{"compound": "TaV5Ni2", "space_group": "P-4m2", "method": "HSE12s", "remark": "doubtful: it includes the strain energy of another functional's geometry", "enthalpy of mixing ΔH_mix from the Pm-3n end members Ta3Ni and V3Ni [meV per atom]": 25.87}
{"compound": "NiV2Ta", "space_group": "Ama2, No. 40", "method": "BLYP", "remark": "doubtful: it includes the strain energy of another functional's geometry", "enthalpy of mixing ΔH_mix from the Pm-3n end members Ta3Ni and V3Ni [meV per atom]": 25.39}